Au<sub>2</sub>YSi<sub>2</sub> (I4/mmm), wavelength: 633, thickness: 10 by GGA-PBEsol → mean absorption cross section per unit volume of a small sphere in water at wavelengths from 400 to 700 nm 12.6 μm² per μm³, mean absorption cross section per unit volume of a small sphere in water at wavelengths from 700 to 1350 nm 5.7 μm² per μm³, mean imaginary relative permittivity ε″ due to interband transitions in the 800–2500 nm range 26.8
Ga<sub>2</sub>CoY (Cmmm) by r²SCAN → mean absorption cross section per unit volume of a small sphere in water at wavelengths from 400 to 700 nm 24.2 μm² per μm³
Ti6Ni7 (I4/mmm), wavelength: 633, thickness: 10 by r²SCAN → mean absorption cross section per unit volume of a small sphere in water at wavelengths from 400 to 700 nm 10.0 μm² per μm³, mean absorption cross section per unit volume of a small sphere in water at wavelengths from 700 to 1350 nm 7.9 μm² per μm³, mean imaginary relative permittivity ε″ due to interband transitions in the 800–2500 nm range 41.2
CaScBi (P4/nmm), wavelength: 633, thickness: 10 by r²SCAN → mean absorption cross section per unit volume of a small sphere in water at wavelengths from 400 to 700 nm 10.4 μm² per μm³, mean absorption cross section per unit volume of a small sphere in water at wavelengths from 700 to 1350 nm 5.6 μm² per μm³, mean imaginary relative permittivity ε″ due to interband transitions in the 800–2500 nm range 10.4
Al<sub>3</sub>Ti<sub>5</sub>C (P6<sub>3</sub>/mcm), wavelength: 633, thickness: 10 by GGA-PBEsol → mean absorption cross section per unit volume of a small sphere in water at wavelengths from 400 to 700 nm 17.2 μm² per μm³, mean absorption cross section per unit volume of a small sphere in water at wavelengths from 700 to 1350 nm 5.0 μm² per μm³, mean imaginary relative permittivity ε″ due to interband transitions in the 800–2500 nm range 37.5
AlGa<sub>2</sub>Er<sub>6</sub> (Pnma), wavelength: 633, thickness: 10 by r²SCAN+rVV10 → mean absorption cross section per unit volume of a small sphere in water at wavelengths from 400 to 700 nm 17.8 μm² per μm³, mean absorption cross section per unit volume of a small sphere in water at wavelengths from 700 to 1350 nm 5.2 μm² per μm³, mean imaginary relative permittivity ε″ due to interband transitions in the 800–2500 nm range 37.1
Al<sub>3</sub>Fe<sub>8</sub> (R-3m), wavelength: 633, thickness: 10 by r²SCAN → mean absorption cross section per unit volume of a small sphere in water at wavelengths from 400 to 700 nm 17.6 μm² per μm³, mean absorption cross section per unit volume of a small sphere in water at wavelengths from 700 to 1350 nm 6.53 μm² per μm³, mean imaginary relative permittivity ε″ due to interband transitions in the 800–2500 nm range 16.9
La<sub>2</sub>Te (R-3m), wavelength: 633, thickness: 10 by GGA-PBEsol → mean absorption cross section per unit volume of a small sphere in water at wavelengths from 400 to 700 nm 24.5 μm² per μm³, mean absorption cross section per unit volume of a small sphere in water at wavelengths from 700 to 1350 nm 9.0 μm² per μm³, mean imaginary relative permittivity ε″ due to interband transitions in the 800–2500 nm range 29.5
RuNbO4 (I41md) by r²SCAN → mean absorption cross section per unit volume of a small sphere in water at wavelengths from 400 to 700 nm 8.1 μm² per μm³
Mn<sub>3</sub>Ca<sub>8</sub>N<sub>8</sub> (C2/m) by r²SCAN → mean absorption cross section per unit volume of a small sphere in water at wavelengths from 400 to 700 nm 9.3 μm² per μm³
Pb<sub>3</sub>Sb<sub>8</sub> (R-3m), wavelength: 633, thickness: 10 by r²SCAN → mean absorption cross section per unit volume of a small sphere in water at wavelengths from 400 to 700 nm 6.2 μm² per μm³, mean absorption cross section per unit volume of a small sphere in water at wavelengths from 700 to 1350 nm 1.5 μm² per μm³, mean imaginary relative permittivity ε″ due to interband transitions in the 800–2500 nm range 102.1
In<sub>3</sub>MgSc<sub>5</sub> (P6<sub>3</sub>/mcm) by r²SCAN → mean absorption cross section per unit volume of a small sphere in water at wavelengths from 400 to 700 nm 18.7 μm² per μm³
CoCu<sub>2</sub>YBa<sub>2</sub>O<sub>7</sub> (Ima2), wavelength: 633, thickness: 10 by r²SCAN → mean absorption cross section per unit volume of a small sphere in water at wavelengths from 400 to 700 nm 11.0 μm² per μm³, mean absorption cross section per unit volume of a small sphere in water at wavelengths from 700 to 1350 nm 7.1 μm² per μm³, mean imaginary relative permittivity ε″ due to interband transitions in the 800–2500 nm range 4.3
PdRh<sub>3</sub>La<sub>6</sub> (R3), wavelength: 633, thickness: 10 by r²SCAN → mean absorption cross section per unit volume of a small sphere in water at wavelengths from 400 to 700 nm 15.2 μm² per μm³, mean absorption cross section per unit volume of a small sphere in water at wavelengths from 700 to 1350 nm 5.0 μm² per μm³, mean imaginary relative permittivity ε″ due to interband transitions in the 800–2500 nm range 43.2
SnTi<sub>3</sub> (Cmcm), wavelength: 633, thickness: 10 by GGA-PBEsol → mean absorption cross section per unit volume of a small sphere in water at wavelengths from 400 to 700 nm 14.8 μm² per μm³, mean absorption cross section per unit volume of a small sphere in water at wavelengths from 700 to 1350 nm 5.3 μm² per μm³, mean imaginary relative permittivity ε″ due to interband transitions in the 800–2500 nm range 45.7
Ir<sub>3</sub>ScB<sub>2</sub> (P6/mmm), wavelength: 633, thickness: 10 by GGA-PBEsol → mean absorption cross section per unit volume of a small sphere in water at wavelengths from 400 to 700 nm 10.2 μm² per μm³, mean absorption cross section per unit volume of a small sphere in water at wavelengths from 700 to 1350 nm 3.8 μm² per μm³, mean imaginary relative permittivity ε″ due to interband transitions in the 800–2500 nm range 17.6
orthorhombic Ag<sub>2</sub>Se by r²SCAN+rVV10 → mean absorption cross section per unit volume of a small sphere in water at wavelengths from 400 to 700 nm 7.9 μm² per μm³
TiNb3S6 (P6322) by r²SCAN → mean absorption cross section per unit volume of a small sphere in water at wavelengths from 400 to 700 nm 10.7 μm² per μm³
Ca<sub>4</sub>Sr<sub>8</sub>Ba (I4/m), wavelength: 633, thickness: 10 by GGA-PBEsol → mean absorption cross section per unit volume of a small sphere in water at wavelengths from 400 to 700 nm 62.7 μm² per μm³, mean absorption cross section per unit volume of a small sphere in water at wavelengths from 700 to 1350 nm 6.1 μm² per μm³, mean imaginary relative permittivity ε″ due to interband transitions in the 800–2500 nm range 32.1
Ir<sub>6</sub>Ba<sub>5</sub>O<sub>18</sub> (Im-3) by r²SCAN → mean absorption cross section per unit volume of a small sphere in water at wavelengths from 400 to 700 nm 12.0 μm² per μm³
Pd<sub>5</sub>La (P6/mmm), wavelength: 633, thickness: 10 by GGA-PBEsol → mean absorption cross section per unit volume of a small sphere in water at wavelengths from 400 to 700 nm 14.9 μm² per μm³, mean absorption cross section per unit volume of a small sphere in water at wavelengths from 700 to 1350 nm 4.3 μm² per μm³, mean imaginary relative permittivity ε″ due to interband transitions in the 800–2500 nm range 34.8
Ir<sub>2</sub>Mn (I4/mmm) by r²SCAN → mean absorption cross section per unit volume of a small sphere in water at wavelengths from 400 to 700 nm 7.7 μm² per μm³
Sb<sub>4</sub>Te<sub>2</sub>S (R-3m) by r²SCAN+rVV10 → mean absorption cross section per unit volume of a small sphere in water at wavelengths from 400 to 700 nm 7.3 μm² per μm³
Sn<sub>3</sub>Sr<sub>5</sub> (I4/mcm), wavelength: 633, thickness: 10 by GGA-PBEsol → mean absorption cross section per unit volume of a small sphere in water at wavelengths from 400 to 700 nm 21.0 μm² per μm³, mean absorption cross section per unit volume of a small sphere in water at wavelengths from 700 to 1350 nm 3.27 μm² per μm³, mean imaginary relative permittivity ε″ due to interband transitions in the 800–2500 nm range 12.1